DFT results

lead selenide (PbSe) (Fm-3m), γ-line for a rigid shift of 1/2[110] on the (001) plane, glide plane in the 3.09 Å interlayer gap by r²SCAN (remark: not checked against measurements) -> unstable stacking fault energy (relaxed only along the normal) 275 mJ/m², fraction of the slip at the energy's maximum (relaxed only along the normal) 0.5, greatest restoring stress (relaxed only along the normal) 2.10 GPa
orthorhombic Pca2₁ HfO₂, coherent with the (101) plane of the polar phase at -3% biaxial strain, in its own most stable orientation by HSE06 on r2SCAN+rVV10 geometries (remark: not checked against measurements) -> highest filled level relative to the polar Pca21 film's (aligned at the anions) 0.00 eV, lowest empty level relative to the polar Pca21 film's (aligned at the anions) 0.00 eV
aqueous conversion of [Zn(HO2)(OH)(H2O)3] (distorted trigonal bipyramidal, singlet, ligand bound by 1 O, protonated at O) to [Zn(H2O2)(OH)2(H2O)] (tetrahedral, singlet, ligand bound by 1 OH, protonated at O and coordinated O), balanced by liquid water; ligand, in any protonation state: peroxide by ωB97M-V/SMD//B3LYP-D4 with no outer waters (remark: not checked against measurements) -> standard Gibbs energy change at 25 °C 4.5 kJ/mol
surface-bound SiF₃N(CH₃)₂ on silicon-terminated C54-TiSi₂(111) by detailed balance with unit sticking on rev-vdW-DF2 (remark: this method missed its lab check on binding energies) -> log10 of the desorption rate constant in s⁻¹ (200 °C) 12.1, log10 of the desorption rate constant in s⁻¹ (300 °C) 12.9, log10 of the desorption rate constant in s⁻¹ (400 °C) 13.4